Calculated properties

F on O's site next to F on O's site in monoclinic ZrO2 (space group P21/c) (charge +1, spin 1/2, on the O site with 3 Zr at a mean 2.09 Å and the O site with 3 Zr at a mean 2.09 Å, about C1 symmetry, nucleus: Zr with 5 O at 2.11 to 2.20 Å and 2 F at 2.21 Å, with the most spin) was studied in DD-PBE0 on HSE06 geometries (remark: hardly checked against measurements for such a metal; much of the isotropic part may be the PAW potential's error; the isotropic part is numerically unsure by about 3 MHz; the orbital term is left out, and may be large; the isotropic part lacks core polarization), where its ⁹¹Zr Fermi contact term A_iso equals 94.5 MHz.
A substitutional La impurity at the Zr site (La_Zr) in ordered Hf0.5Zr0.5O2 (space group Pc) (polar orthorhombic phase, Hf and Zr in alternate (001) planes, charge +1, spin 1, about C1 symmetry, nucleus: Zr with 7 O at 2.02 to 2.28 Å, 7.23 Å from the atom with the most spin) was studied in PBEsol on HSE06 geometries (remark: a lower, rearranged state exists; the defect's images may have set the spin's place; the isotropic part is numerically unsure by about 3 MHz; the isotropic part lacks core polarization), where its ⁹¹Zr Fermi contact term A_iso equals 5.68 MHz.